crystal, system, method, remark, result
"hydroxylated monoclinic HfO2(001), with 7.6 bridging OH per nm², then modified (OH replaced by Br: 3.8 per nm²)", "recoil ejection of HfBr from the surface, outward-normal kick to the whole HfBr group incl. shared ligands, 5 Hf-O and 1 Br-Hf bonds to the surface, Hf 2.60 Å below the highest atom, 1.06 nm² cell, 0 K, one trajectory, 11.91 eV recoil, departing fragment = kicked atoms plus ligands that stayed on them, minus any that broke away", r2SCAN molecular dynamics, "may be off, as the trajectory didn't conserve energy well", surface-ward force on the departing fragment at 17.8 fs 5.77 eV/Å; surface-ward force on the departing fragment at 37.3 fs 5.35 eV/Å; surface-ward force on the departing fragment at 61.3 fs 4.38 eV/Å; surface-ward force on the departing fragment at 91.3 fs 2.82 eV/Å; surface-ward force on the departing fragment at 130.3 fs 2.10 eV/Å; surface-ward force on the departing fragment at 187.3 fs 0.85 eV/Å
"a-InGaZnO4, initially bare, with O swapped for 2 F at 3.4 nm⁻²", "recoil ejection of GaF from the surface, kick along the outward normal to the group GaF as a whole with ligands that it shared with its neighbours, which has 2 Ga-O, 2 Ga-F and 1 F-Zn bonds to the surface and whose Ga lies 1.52 Å below the highest atom, 1.16 nm² cell at 0 K, one trajectory after a recoil of 14.89 eV, the departing fragment being the kicked atoms with any ligands that hung on them, less any that have broken away", r2SCAN molecular dynamics, a learned potential made the glass, surface-ward force on the departing fragment at 130.69 fs -0.24 eV/Å